Relaxed structures from a DFT study of N on O's site near the interface of amorphous SiO2 on amorphous InGaZnO4

They can include metastable forms and reference structures, such as a clean host or a free molecule. Learned potentials proposed many of the starting structures, and made any amorphous part.

A periodic cell (Ga40In40NO299Si70Zn40, charge +1), relaxed in HSE06:
490
Lattice="11 11 0 -11 11 0 0 0 26.3236" pbc="T T T"
O -6.237 10.322 0.024
O 4.767 10.321 0.008
O -4.111 15.555 0.008
Si -1.682 10.075 0.096
Si 9.319 10.09 0.082
O -3.374 9.966 0.174
O 7.628 9.969 0.174
O -1.238 11.544 0.422
O 9.754 11.561 0.402
O -4.275 12.899 0.414
O 6.715 12.908 0.408
O 1.557 7.497 0.53
O 1.567 18.494 0.512
Zn -2.156 2.163 0.599
Zn 0.429 5.811 0.605
Zn -2.138 13.154 0.55
O -6.341 14.764 0.561
O 4.641 14.767 0.566
Zn 0.444 16.809 0.573
O 2.178 2.501 0.726
Ga -4.717 11.159 0.719
Ga 6.282 11.165 0.704
O 2.17 13.502 0.714
O -8.86 10.445 0.815
O 2.151 10.451 0.814
In -5.611 5.809 0.908
In 5.402 5.804 0.916
O -1.482 6.055 1
O -1.461 17.058 0.974
O -4.373 7.477 1.129
O 6.649 7.466 1.111
O -1.007 9.041 1.176
O -0.988 20.058 1.154
In -2.374 18.616 1.839
In -2.402 7.607 1.871
Ga 0.939 8.717 1.92
Ga 0.952 19.73 1.898
Zn 3.008 3.872 1.972
Zn 3.018 14.87 1.971
O -1.916 14.224 2.148
O -1.929 3.221 2.194
O 1.064 4.735 2.204
In -9.078 12.005 2.199
In 1.921 12.007 2.189
O 1.07 15.733 2.176
O -4.933 10.779 2.484
O 6.052 10.792 2.467
O 4.325 5.404 2.679
Zn -6.362 9.379 2.732
Zn 4.619 9.393 2.705
O 4.343 16.416 2.683
O -8.249 8.462 2.838
O 2.731 8.464 2.849
Ga -0.282 14.6 2.844
Ga -0.293 3.605 2.876
O 0.011 7.473 3.097
O -10.234 10.25 3.122
O 0.76 10.25 3.123
O 0.007 18.488 3.075
O -4.981 13.825 3.205
O 6.014 13.845 3.194
O 0.471 2.007 3.328
O 3.521 10.944 3.347
O 0.461 13 3.308
O -7.473 10.935 3.354
O -7.849 13.532 3.44
Zn -3.12 13.466 3.399
O 3.14 13.537 3.449
Zn 7.875 13.498 3.486
O 8.184 8.559 3.624
Zn 3.68 6.994 3.75
O -2.816 8.541 3.67
Zn -3.564 10.295 3.848
Zn 7.432 10.311 3.815
Ga -5.439 15.498 3.789
Ga 5.571 15.515 3.801
Zn 3.688 17.996 3.767
Zn 0.833 5.895 3.916
O -3.979 16.603 3.891
Zn 0.835 16.905 3.876
O -3.968 5.615 3.963
In -5.949 12.193 4.022
In 5.046 12.213 4.008
O 5.156 8.223 4.239
Ga -8.742 9.838 4.153
Ga 2.254 9.854 4.159
O -2.429 11.848 4.224
O 8.574 11.836 4.233
O -5.837 8.222 4.292
O -0.622 4.523 4.511
O -0.614 15.508 4.486
In -0.349 0.609 4.647
In -0.347 11.612 4.64
Zn 6.866 7.409 4.793
In -1.007 8.151 4.77
In -1.028 19.162 4.751
Zn -4.127 7.399 4.88
O 2.438 17.119 4.94
O 2.447 6.142 4.982
Ga -8.438 13.189 5.162
Ga 2.575 13.186 5.179
O -4.793 10.9 5.277
O 6.199 10.909 5.25
In -2.562 15.939 5.315
In -2.571 4.935 5.401
O -9.254 11.549 5.397
O 1.744 11.548 5.408
O 4.774 15.544 5.461
O -6.217 15.575 5.462
O -3.689 14.187 5.627
O 7.325 14.15 5.603
O -8.381 9.003 5.711
O 2.672 9.026 5.712
O -0.459 9.841 5.708
O -0.482 20.837 5.718
O -2.343 6.946 5.845
O -2.396 17.943 5.783
Zn 5.093 9.363 5.934
O 4.258 12.833 5.919
O -6.74 12.878 5.907
Zn -5.901 9.318 5.988
O 0.264 7.045 6.13
O 0.202 18.008 6.089
O 1.867 3.553 6.244
O -0.888 1.839 6.309
Zn -0.128 3.63 6.326
Ga 3.166 4.938 6.289
In -3.066 12.247 6.337
O -0.883 12.849 6.303
O 1.885 14.538 6.285
Zn -0.121 14.642 6.31
Ga 3.172 15.966 6.292
In 7.934 12.216 6.354
Ga 1.984 7.523 6.53
Ga 1.903 18.51 6.52
Ga -5.331 14.508 6.734
Ga 5.672 14.51 6.749
O 6.233 7.98 6.888
O -4.715 7.952 6.969
In -8.998 10.47 7.247
O -1.507 4.785 7.298
In 2.049 10.47 7.262
O -1.569 15.78 7.265
O 3.244 6.425 7.431
O 3.024 17.375 7.446
Ga -0.933 6.624 7.498
O -2.8 10.536 7.49
O 8.137 10.491 7.504
Ga -0.973 17.608 7.482
Zn -0.939 9.828 7.58
O -6.735 10.145 7.557
O 4.293 10.109 7.593
Ga -6.489 11.967 7.649
O -4.858 12.829 7.594
O 6.144 12.829 7.61
Zn -0.986 20.813 7.593
O -4.379 4.905 7.674
Ga 4.538 11.936 7.677
O -4.494 15.942 7.72
Zn 5.299 6.611 7.942
Ga 7.515 8.795 7.922
Ga -3.425 8.851 7.907
O -7.043 14.878 7.9
O 4.02 14.883 7.899
O 1.721 8.578 8.206
O -8.252 12.239 8.18
O 2.777 12.235 8.219
O -1.782 19.088 8.241
O 1.608 19.61 8.189
Zn -0.634 1.631 8.339
O -1.728 8.123 8.268
Zn -0.626 12.635 8.315
Zn -5.266 6.625 8.394
O 0.357 10.949 8.438
O -10.689 10.953 8.433
Ga 2.417 14.008 8.434
Ga 2.376 2.989 8.467
O 8.5 13.218 8.451
O -2.497 13.257 8.45
Ga -3.01 4.022 8.607
Ga -3.041 15.065 8.56
O 0.478 6.118 8.743
O 0.4 17.142 8.747
O 0.556 3.227 8.754
O 0.579 14.225 8.75
In 2.361 6.955 9.448
Ga -4.157 12.483 9.382
Ga 6.838 12.472 9.399
In 2.32 17.972 9.397
O -6.616 7.645 9.499
O 4.556 7.497 9.593
O -4.127 9.138 9.6
Ga -0.162 15.67 9.641
Ga -0.192 4.68 9.651
O 6.898 9.036 9.657
In -6.231 9.627 9.703
O -5.946 11.718 9.665
O 5.071 11.661 9.683
In 4.808 9.55 9.757
Zn -6.196 15.031 9.824
Zn 4.851 15.083 9.822
O -2.024 4.911 9.913
O -4.385 14.312 9.871
O 6.644 14.296 9.926
O -2.013 15.964 9.872
Zn 0.936 9.649 10.003
Zn 0.938 20.648 9.986
O 3.139 14.016 10.24
O -7.895 14.009 10.262
O -4.685 6.131 10.429
O 3.51 5.527 10.627
O 3.514 16.564 10.561
O 2.893 10.097 10.748
O -8.115 10.136 10.751
O -0.695 10.405 10.822
O 7.687 11.717 10.843
In -2.649 9.743 10.893
In 8.392 9.708 10.925
O 10.343 10.377 10.862
O -3.32 11.785 10.867
In -7.823 12.124 11.028
In 3.157 12.108 10.958
O 1.408 7.996 11.098
O 1.439 19.011 11.104
Ga -3.047 5.831 11.216
O -4.622 16.673 11.207
Ga -2.704 16.973 11.237
O 0.533 4.982 11.325
Ga -6.198 6.74 11.313
O 0.557 16.007 11.318
O -1.278 13.608 11.441
O -1.221 2.518 11.46
Ga 4.763 6.66 11.485
Zn 2.405 15.278 11.516
Zn 2.345 4.248 11.561
O -1.865 18.477 11.638
O -2.005 7.262 11.683
Ga -0.456 11.973 11.802
In 7.75 13.648 11.816
In -3.337 13.794 11.767
Ga -0.399 0.912 11.872
O 1.262 12.629 11.949
O 1.298 1.608 12.004
O -6.227 8.488 12.069
O 4.743 8.454 12.095
In 0.113 6.918 12.348
O -5.344 13.495 12.323
O 5.732 13.497 12.339
N -3.819 15.944 12.34
In 0.242 17.944 12.421
Zn -0.433 3.853 12.641
O -3.382 4.625 12.57
Zn -0.327 14.842 12.617
In -8.261 8.959 12.732
In 2.679 8.933 12.765
O -3.426 9.51 12.79
O 7.572 9.487 12.831
O 3.607 12.137 13.029
O -7.402 12.106 13.102
O 4.577 16.698 13.062
O 4.44 5.74 13.196
O 9.932 11.028 13.424
O -1.088 11.115 13.378
O 2.438 15.182 13.448
O 2.219 17.874 13.412
O 2.367 4.182 13.502
O 2.1 6.894 13.452
Zn -2.486 7.929 13.527
Ga -5.225 9.214 13.534
Ga 5.748 9.204 13.55
Si -5.892 12.547 13.538
Si 5.114 12.545 13.521
O -0.602 8.45 13.649
Zn -3.098 11.289 13.632
O -0.87 16.53 13.591
Zn -2.457 18.969 13.603
O -0.741 5.51 13.674
O 1.352 10.207 13.735
O 5.917 11.133 13.661
O -5.057 11.156 13.671
O -9.616 10.15 13.762
Zn 7.902 11.204 13.779
O -0.555 19.378 13.777
O -2.787 13.209 13.925
In 5.983 15.224 13.891
Si 3.139 16.614 13.894
In 1.888 2.034 14.024
Si 2.986 5.637 13.98
In 1.905 13.018 13.976
O 8.216 13.095 14.022
In -5.165 15.278 13.963
Si -0.187 9.938 14.112
O -0.157 2.671 14.159
O -0.131 13.719 14.157
Si -0.141 20.892 14.18
O -4.31 7.8 14.415
O 6.665 7.797 14.441
O -6.902 9.241 14.513
O 4.064 9.224 14.522
O -5.901 13.551 14.778
O 5.104 13.552 14.755
Si -1.552 13.588 14.938
Si -1.546 2.551 14.991
Si -1.233 5.458 15.211
Si -1.256 16.481 15.176
O -2.322 6.66 15.427
O -2.343 17.676 15.438
O -1.917 4.034 15.535
O -4.625 5.331 15.501
O -1.932 15.06 15.508
O 3.447 16.632 15.476
O 3.314 5.642 15.558
Si -3.97 6.751 15.625
O -4.64 16.332 15.566
O -0.671 10.07 15.666
Si -3.994 17.76 15.656
O -0.615 21.057 15.735
O 2.116 12.991 15.943
O -8.898 13.001 15.988
Si -6.941 9.701 16.085
Si 4.05 9.687 16.093
O 0.049 16.684 16.085
O -1.302 1.561 16.238
O 0.04 5.669 16.166
O -1.346 12.572 16.166
O -5.636 10.623 16.293
O 5.38 10.581 16.283
O -8.26 10.508 16.518
O 2.74 10.508 16.521
O -3.13 10.784 16.498
O 7.892 10.766 16.469
Si -1.53 11.036 16.633
Si 9.495 11.021 16.675
Si 3.606 16.119 17.008
Si 3.543 5.117 17.077
O -4.333 7.402 17.051
O 6.651 7.412 17.083
O 4.217 8.444 17.093
O -6.762 8.456 17.079
Si 2.47 12.001 17.132
O -6.642 14.746 17.087
O 4.408 14.743 17.07
Si 6.505 11.18 17.25
Si -8.542 11.989 17.157
Si -4.51 11.208 17.266
O -4.715 12.805 17.415
O 6.308 12.777 17.396
O 2.097 15.959 17.597
Si 0.583 16.516 17.597
O 2.061 4.946 17.719
Si 0.547 5.512 17.677
Si -5.728 7.504 17.869
Si 5.249 7.498 17.895
Si 4.962 13.524 17.941
O 4.436 6.115 17.991
O -7.234 12.417 18.028
O 3.786 12.42 17.995
Si -6.068 13.533 17.962
O 4.46 17.119 17.957
O -1.067 10.788 18.147
O 9.899 10.77 18.205
O -9.751 11.912 18.221
O 1.27 11.952 18.207
O 0.562 18 18.248
O 0.528 7.004 18.31
O -0.455 4.555 18.515
O -0.405 15.552 18.45
O 6.455 10.529 18.728
O -4.559 10.557 18.745
Si -0.08 11.724 19.029
Si -0.091 0.707 19.065
O -0.925 2.07 19.305
O -5.264 8.089 19.314
O 5.712 8.084 19.338
O -0.921 13.084 19.26
O -5.68 14.099 19.432
O 5.347 14.077 19.419
O 2.572 8.122 19.611
O 2.589 19.109 19.582
Si 1.131 7.393 19.742
Si -0.654 14.593 19.73
Si 1.144 18.385 19.692
Si -0.684 3.58 19.781
Si -5.146 9.61 19.903
Si 5.848 9.611 19.902
O -6.673 9.954 20.333
O 4.323 9.974 20.326
O 0.262 11.039 20.44
O 3.127 15.021 20.441
O 3.098 3.999 20.482
O 0.146 8.408 20.518
O -10.727 11.03 20.473
O 1.337 17.035 20.543
O 0.154 19.399 20.466
O 1.337 6.043 20.591
O 0.628 3.538 20.707
O -1.918 4.101 20.71
O 0.658 14.531 20.657
Si 4.706 14.84 20.67
Si -6.318 14.854 20.689
O -1.882 15.124 20.665
O 5.229 5.371 20.866
Si -7.68 8.81 20.852
Si 3.31 8.843 20.866
O 5.284 16.343 20.868
Si 1.753 4.587 21.119
Si 1.773 15.588 21.079
O 6.707 9.783 21.247
Si 0.593 9.745 21.328
O -4.288 9.779 21.252
Si 0.601 20.709 21.321
O -6.956 7.638 21.719
O 4.031 7.678 21.748
O -8.832 9.553 21.704
O 2.163 9.606 21.708
O -6.029 14.02 22.038
O 4.96 13.994 22.021
Si -5.986 6.395 22.063
Si 4.988 6.418 22.07
Si -2.176 14.97 22.248
Si -2.193 3.963 22.295
O -4.531 6.958 22.434
O 6.456 6.958 22.424
O -3.447 14.023 22.508
O 7.53 14.029 22.561
O 1.89 4.732 22.715
O -0.189 9.843 22.715
O 1.909 15.735 22.675
O -0.177 20.787 22.71
O -2.105 8.039 22.844
Si -4.257 10.366 22.776
Si 6.753 10.364 22.773
O -2.12 19.034 22.832
O -4.926 11.835 22.873
O 6.071 11.825 22.886
O -0.855 3.43 23.022
O -2.472 5.411 23.025
Si -4.876 13.432 22.992
Si 6.098 13.422 23.004
O -0.839 14.439 22.982
O -2.474 16.409 22.983
O -2.68 10.6 23.102
O 8.335 10.602 23.074
Si -3.151 6.883 23.222
Si -3.161 17.873 23.204
O 4.346 5.579 23.326
O 4.361 16.56 23.317
Si -1.574 9.476 23.408
Si 9.424 9.464 23.394
O -4.922 9.369 23.835
O 6.104 9.36 23.833
Si 2.907 5.068 23.905
Si 2.91 16.067 23.881
O -5.188 13.893 24.518
O 5.756 13.879 24.523
Si -0.439 3.46 24.589
Si -0.435 14.46 24.552
O 2.359 6.347 24.749
O 2.361 17.354 24.714
O 0.73 2.378 24.841
O 2.968 3.702 24.79
O -3.421 6.929 24.831
O 0.726 13.372 24.82
O 2.953 14.707 24.777
O -3.426 17.906 24.813
O -1.306 9.415 24.991
O -1.32 20.417 24.979
O -8.165 9.095 25.07
O 2.831 9.089 25.077
O -8.024 11.928 25.112
O 2.972 11.928 25.1
O -0.116 4.95 25.186
O -0.114 15.946 25.157
O -1.87 3.196 25.342
O -1.87 14.19 25.297
Si 2.244 2.375 25.43
Si 2.238 13.375 25.418
In -2.305 5.281 25.642
In -4.819 8.457 25.621
In 6.188 8.451 25.619
In -2.298 16.274 25.627
Si 2.753 7.584 25.716
Si 2.756 18.584 25.693
Si -7.838 10.486 25.882
Si 3.163 10.488 25.875
Si -5.036 14.219 26.09
Si 5.941 14.22 26.089
O -6.692 7.283 26.166
O 4.305 7.288 26.194
O -4.137 4.564 26.306

A periodic cell (Ga40In40NO299Si70Zn40, net moment 1 μB), relaxed in HSE06:
490
Lattice="11 11 0 -11 11 0 0 0 26.3236" pbc="T T T"
O -6.238 10.325 0.006
O 4.768 10.326 -0.001
Si -1.692 10.082 0.09
Si 9.313 10.083 0.085
O -3.382 9.969 0.173
O 7.623 9.97 0.172
O -1.25 11.555 0.397
O 9.753 11.557 0.393
O -4.287 12.901 0.408
O 6.713 12.903 0.409
O 1.555 7.501 0.526
O 1.556 18.498 0.52
Zn -2.157 2.158 0.587
Zn 0.432 5.813 0.593
Zn -2.158 13.158 0.583
O -6.354 14.768 0.556
O 4.643 14.767 0.556
Zn 0.436 16.81 0.588
O 2.171 2.508 0.72
Ga -4.727 11.162 0.717
Ga 6.276 11.162 0.715
O 2.17 13.509 0.718
O -8.858 10.46 0.812
O 2.151 10.464 0.814
In -5.61 5.805 0.916
In 5.395 5.805 0.92
O -1.475 6.059 0.993
O -1.47 17.057 0.989
O -4.356 7.462 1.115
O 6.652 7.459 1.114
O -1.008 9.053 1.168
O -1.002 20.054 1.162
In -2.387 7.611 1.874
Ga 0.931 8.722 1.925
In -2.378 18.61 1.871
Ga 0.933 19.725 1.917
Zn 2.996 3.88 1.979
Zn 2.996 14.879 1.978
O -1.95 3.227 2.178
O 1.047 4.737 2.191
In -9.092 12.013 2.196
In 1.911 12.013 2.197
O -1.948 14.224 2.175
O 1.05 15.736 2.187
O -4.952 10.781 2.477
O 6.046 10.781 2.475
O 4.319 5.411 2.677
Zn -6.383 9.388 2.74
Zn 4.614 9.39 2.742
O 4.32 16.41 2.676
O -8.278 8.469 2.845
O 2.72 8.47 2.85
Ga -0.312 3.61 2.864
Ga -0.311 14.609 2.86
O -0.025 7.488 3.094
O -10.251 10.257 3.118
O 0.75 10.258 3.12
O -0.025 18.489 3.087
O -5.009 13.838 3.192
O 5.991 13.838 3.194
O 0.435 2.004 3.301
O -7.489 10.941 3.349
O 0.438 13.005 3.304
O 3.51 10.942 3.357
O -7.88 13.536 3.438
O 3.122 13.536 3.44
Zn -3.143 13.499 3.467
Zn 7.856 13.498 3.466
O 8.167 8.558 3.649
O -2.836 8.556 3.655
Zn 3.662 6.995 3.76
Ga -5.451 15.509 3.801
Ga 5.549 15.509 3.801
Zn 3.662 17.995 3.757
O -3.987 5.61 3.928
Zn 0.802 5.905 3.905
Zn -3.587 10.307 3.856
Zn 7.411 10.307 3.851
O -3.988 16.611 3.925
Zn 0.803 16.907 3.899
In -5.964 12.202 4.017
In 5.036 12.203 4.02
Ga -8.763 9.858 4.161
Ga 2.236 9.858 4.167
O -2.447 11.848 4.242
O 8.552 11.846 4.239
O -5.859 8.213 4.274
O 5.141 8.215 4.276
O -0.643 4.524 4.499
O -0.642 15.526 4.492
In -0.364 0.624 4.649
In -0.364 11.624 4.651
In -1.048 8.169 4.777
In -1.045 19.172 4.772
O 2.417 6.139 4.945
Zn -4.158 7.398 4.856
Zn 6.843 7.401 4.852
O 2.416 17.137 4.941
Ga -8.443 13.204 5.172
Ga 2.557 13.204 5.174
O -4.837 10.89 5.268
O 6.166 10.891 5.267
In -2.588 4.945 5.378
O -9.265 11.561 5.39
O 1.735 11.562 5.397
In -2.587 15.95 5.375
O -6.242 15.579 5.462
O 4.759 15.577 5.462
O -3.701 14.174 5.59
O 7.297 14.17 5.596
O -8.373 9.018 5.712
O 2.623 9.017 5.717
O -0.454 9.846 5.717
O -0.452 20.846 5.716
O -2.408 6.958 5.824
O -2.408 17.963 5.818
O -6.746 12.88 5.899
O 4.253 12.88 5.906
Zn -5.938 9.317 5.981
Zn 5.064 9.318 5.984
O 0.188 7.021 6.109
O 0.192 18.027 6.105
O -0.893 1.866 6.304
O 1.865 3.562 6.252
Zn -0.129 3.659 6.334
Ga 3.147 4.977 6.295
O -0.89 12.867 6.306
O 1.866 14.562 6.255
Zn -0.127 14.661 6.323
Ga 3.148 15.979 6.293
In -3.066 12.266 6.362
In 7.93 12.258 6.358
Ga 1.891 7.53 6.526
Ga 1.895 18.532 6.523
Ga -5.35 14.533 6.745
Ga 5.645 14.525 6.746
O -4.764 7.956 6.969
O 6.235 7.957 6.97
O -1.551 4.792 7.286
In -9.003 10.491 7.25
In 1.997 10.49 7.257
O -1.54 15.795 7.273
O 3.005 17.387 7.449
O 2.992 6.379 7.456
Ga -0.985 6.63 7.512
O -2.825 10.524 7.453
O 8.178 10.519 7.45
Ga -0.979 17.63 7.508
Zn -0.959 9.836 7.596
O -6.749 10.156 7.564
O 4.247 10.154 7.567
Ga -6.497 11.979 7.641
Ga 4.502 11.975 7.649
O -4.871 12.848 7.603
O 6.128 12.84 7.607
Zn -0.957 20.831 7.595
O -4.413 4.91 7.687
O -4.408 15.92 7.677
Ga -3.469 8.86 7.894
Ga 7.532 8.857 7.896
O -7.012 14.889 7.903
O 3.991 14.892 7.905
O 1.589 8.625 8.191
O -8.259 12.264 8.159
O 2.742 12.264 8.176
O 1.597 19.629 8.188
Zn -0.639 1.657 8.337
O -1.78 8.133 8.256
Zn -0.638 12.667 8.341
O -1.778 19.128 8.256
Zn -5.296 6.63 8.394
Zn 5.703 6.634 8.396
O -10.685 10.984 8.446
O -2.515 13.245 8.446
O 8.485 13.228 8.444
Ga 2.39 3.016 8.463
O 0.313 10.989 8.451
Ga 2.396 14.021 8.466
Ga -3.035 4.027 8.603
Ga -3.035 15.043 8.607
O 0.559 3.258 8.738
O 0.566 14.26 8.75
O 0.365 6.166 8.791
O 0.382 17.169 8.779
In 2.297 6.968 9.408
Ga -4.199 12.504 9.403
Ga 6.808 12.481 9.403
In 2.302 17.977 9.403
O -6.638 7.644 9.507
O 4.353 7.641 9.509
O -4.153 9.127 9.6
O 6.852 9.129 9.601
Ga -0.215 4.68 9.662
In -6.249 9.629 9.702
In 4.754 9.621 9.713
O -5.974 11.723 9.669
O 5.027 11.714 9.678
Ga -0.205 15.692 9.655
Zn -6.181 15.076 9.827
Zn 4.832 15.087 9.827
O -2.048 4.882 9.929
O -4.379 14.323 9.928
O 6.625 14.3 9.933
O -2.035 15.936 9.897
Zn 0.924 9.636 9.988
Zn 0.932 20.649 9.992
O -7.889 14.01 10.256
O 3.122 14.015 10.259
O -4.699 6.13 10.436
O -4.685 17.165 10.424
O 3.51 5.552 10.575
O 3.499 16.561 10.568
O -8.131 10.128 10.751
O 2.86 10.121 10.75
O -3.331 11.729 10.823
O 7.671 11.714 10.832
In -2.658 9.703 10.897
In 8.361 9.676 10.903
O -0.692 10.334 10.858
O 10.317 10.346 10.858
In -7.819 12.123 11.032
In 3.162 12.117 11.011
O 1.395 7.987 11.1
O 1.401 18.994 11.103
Ga -3.061 5.825 11.22
Ga -3.027 16.905 11.185
O 0.54 4.962 11.327
Ga -6.212 6.733 11.317
Ga 4.793 6.73 11.324
O 0.537 15.973 11.331
O -1.217 13.485 11.44
O -1.218 2.492 11.453
Zn 2.376 4.281 11.531
Zn 2.379 15.286 11.526
O -1.984 18.34 11.64
O -2.008 7.249 11.681
In -3.253 13.632 11.836
In 7.753 13.642 11.812
Ga -0.398 0.883 11.866
Ga -0.401 11.878 11.855
O 1.299 1.574 12.008
O 1.294 12.575 12.004
O -6.248 8.475 12.076
O 4.753 8.476 12.076
O -5.294 13.44 12.312
In 0.134 6.895 12.353
O 5.739 13.484 12.359
In 0.143 17.904 12.36
Zn -0.419 3.825 12.627
O -3.39 4.617 12.574
Zn -0.404 14.811 12.61
N -3.467 15.661 12.559
In -8.294 8.907 12.735
In 2.702 8.902 12.734
O -3.424 9.476 12.807
O 7.567 9.48 12.811
O 4.561 5.711 13.09
O -7.383 12.109 13.104
O 3.625 12.128 13.077
O 4.572 16.7 13.073
O 2.185 6.853 13.399
O -1.053 11.029 13.425
O 9.939 11.017 13.426
O 2.191 17.845 13.396
O 2.46 4.164 13.464
Zn -2.484 7.891 13.528
Ga -5.239 9.188 13.536
Ga 5.759 9.19 13.54
Si -5.862 12.528 13.538
O 2.462 15.163 13.459
Zn -2.488 18.905 13.533
Si 5.134 12.534 13.552
O -0.843 16.483 13.626
O -0.742 5.481 13.663
O -0.593 8.371 13.705
O -5.055 11.119 13.69
O 5.939 11.125 13.687
O -0.595 19.355 13.729
O -9.627 10.098 13.772
O 1.38 10.109 13.769
Zn -3.075 11.173 13.776
Zn 7.92 11.191 13.751
Si 3.114 5.619 13.905
In 5.975 15.221 13.889
Si 3.128 16.612 13.899
In 1.922 2.055 14.012
O -2.747 13.064 14.02
In 1.927 13.053 14.005
O 8.244 13.084 14.011
In -5.048 15.254 13.97
O -0.126 2.669 14.158
Si -0.153 9.857 14.157
O -0.121 13.694 14.163
Si -0.158 20.851 14.166
O -4.317 7.772 14.419
O 6.691 7.776 14.43
O -6.905 9.21 14.527
O 4.094 9.206 14.528
O -5.849 13.543 14.77
O 5.13 13.545 14.782
Si -1.519 2.531 14.983
Si -1.514 13.528 14.983
Si -1.225 5.437 15.202
Si -1.253 16.433 15.195
O -2.327 6.627 15.423
O -1.893 4.009 15.544
O -4.633 5.308 15.515
O 3.418 5.629 15.492
O -1.923 15.004 15.533
O 3.433 16.631 15.485
O -2.337 17.626 15.461
Si -3.972 6.727 15.627
O -4.667 16.346 15.601
O -0.636 10.006 15.715
Si -3.979 17.756 15.665
O -0.637 21.006 15.723
O -8.875 12.995 15.982
O 2.118 13 15.976
O 0.048 5.674 16.148
Si -6.927 9.686 16.089
Si 4.064 9.684 16.091
O 0.049 16.646 16.11
O -1.27 1.529 16.22
O -1.25 12.532 16.222
O -5.611 10.597 16.295
O 5.386 10.587 16.299
O -8.239 10.503 16.524
O 2.753 10.509 16.512
O -3.096 10.779 16.482
O 7.899 10.763 16.495
Si -1.486 10.996 16.662
Si 9.506 10.994 16.666
Si 3.604 5.12 17.022
Si 3.604 16.114 17.014
O -4.323 7.386 17.055
O 6.672 7.45 17.076
O -6.751 8.45 17.098
O 4.222 8.453 17.109
Si 2.477 11.991 17.145
O -6.607 14.734 17.075
O 4.399 14.734 17.077
Si -8.518 11.987 17.151
Si -4.483 11.19 17.259
Si 6.513 11.181 17.263
O -4.687 12.786 17.417
O 6.313 12.779 17.412
O 2.108 4.968 17.646
Si 0.588 5.513 17.646
O 2.103 15.957 17.624
Si 0.583 16.498 17.617
Si -5.716 7.49 17.875
Si 5.269 7.507 17.888
Si 4.962 13.519 17.948
O 4.477 6.111 17.964
O -7.208 12.412 18.022
O 3.789 12.411 18.014
Si -6.04 13.525 17.953
O 4.469 17.107 17.962
O -1.065 10.748 18.19
O 9.933 10.753 18.193
O -9.721 11.912 18.226
O 1.276 11.915 18.221
O 0.558 7 18.292
O 0.549 17.986 18.262
O -0.392 4.544 18.5
O -0.398 15.531 18.475
O -4.526 10.532 18.736
O 6.459 10.535 18.744
Si -0.069 0.701 19.052
Si -0.07 11.698 19.05
O -0.904 2.066 19.284
O -5.247 8.071 19.321
O 5.723 8.081 19.341
O -0.909 13.06 19.282
O -5.656 14.093 19.426
O 5.345 14.078 19.425
O 2.589 8.115 19.612
O 2.584 19.1 19.58
Si 1.149 7.385 19.729
Si -0.651 14.571 19.749
Si 1.14 18.378 19.699
Si -0.652 3.574 19.763
Si -5.134 9.597 19.895
Si 5.858 9.606 19.91
O -6.665 9.944 20.309
O 4.334 9.966 20.343
O 3.114 3.995 20.463
O 0.161 8.395 20.511
O -10.723 11.029 20.47
O 0.28 11.028 20.466
O 3.122 15.012 20.457
O 0.157 19.396 20.477
O 1.348 6.029 20.571
O 1.334 17.028 20.552
O 0.648 3.523 20.706
O -1.893 4.097 20.684
O 0.656 14.52 20.684
Si -6.304 14.845 20.679
Si 4.702 14.836 20.677
O -1.885 15.1 20.677
Si -7.678 8.81 20.84
O 5.247 5.358 20.871
Si 3.324 8.829 20.872
O 5.276 16.341 20.871
Si 1.77 4.579 21.107
Si 1.77 15.583 21.094
O -4.288 9.775 21.25
Si 0.606 9.722 21.339
O 6.721 9.777 21.254
Si 0.607 20.712 21.322
O -6.959 7.641 21.716
O -8.823 9.563 21.694
O 2.175 9.581 21.721
O 4.041 7.661 21.75
O -6.029 14.005 22.029
O 4.964 13.991 22.026
Si -5.991 6.397 22.063
Si 5.003 6.406 22.073
Si -2.184 3.963 22.268
Si -2.178 14.962 22.261
O -4.535 6.961 22.426
O 6.468 6.956 22.423
O -3.453 14.021 22.523
O 7.539 14.025 22.53
O 1.911 4.738 22.701
O -0.178 9.813 22.725
O 1.905 15.742 22.688
O -0.167 20.79 22.715
O -2.11 8.035 22.833
Si -4.249 10.361 22.774
Si 6.763 10.361 22.778
O -2.108 19.032 22.832
O -4.923 11.828 22.877
O 6.084 11.824 22.888
O -0.852 3.432 23.008
O -2.473 5.411 22.987
Si -4.882 13.425 22.996
Si 6.112 13.422 22.999
O -0.846 14.43 23.001
O -2.469 16.408 22.982
O -2.668 10.599 23.083
O 8.345 10.6 23.079
Si -3.153 6.876 23.209
Si -3.151 17.872 23.207
O 4.362 5.571 23.333
O 4.358 16.567 23.32
Si -1.575 9.467 23.404
Si 9.434 9.461 23.399
O -4.903 9.361 23.834
O 6.113 9.356 23.836
Si 2.915 5.072 23.902
Si 2.91 16.072 23.891
O -5.207 13.888 24.516
O 5.783 13.888 24.518
Si -0.442 3.464 24.577
Si -0.44 14.46 24.572
O 2.365 6.354 24.74
O 2.362 17.357 24.728
O 0.727 2.382 24.832
O 2.963 3.706 24.786
O -3.42 6.913 24.816
O 0.726 13.377 24.828
O 2.957 14.708 24.778
O -3.418 17.908 24.814
O -1.324 9.407 24.988
O -1.316 20.409 24.984
O -8.172 9.096 25.074
O 2.829 9.096 25.078
O -8.029 11.934 25.102
O 2.974 11.935 25.1
O -0.12 4.955 25.171
O -0.118 15.95 25.167
O -1.872 3.197 25.33
O -1.871 14.193 25.323
Si 2.24 2.379 25.426
Si 2.239 13.379 25.423
In -2.307 5.28 25.646
In -4.814 8.453 25.624
In 6.191 8.451 25.626
In -2.304 16.276 25.644
Si 2.753 7.59 25.715
Si 2.751 18.589 25.707
Si -7.841 10.493 25.878
Si 3.163 10.495 25.878
Si -5.05 14.22 26.089
Si 5.947 14.22 26.089
O -6.696 7.289 26.182
O 4.305 7.293 26.192
O -4.13 4.559 26.317
O -4.125 15.557 26.321
